A (100) slab of Ni3Te4 in C2/m, monoclinic was studied in RPBE, where its energy of adsorption of OOH (GGA-RPBE) equals 4.38 eV. A (001) slab of Co3NaO6 in C2/m, monoclinic was studied in RPBE (remark: relaxed again to a volume 8% larger than its try's), where its energy of adsorption of OOH (GGA-RPBE) equals 3.89 eV.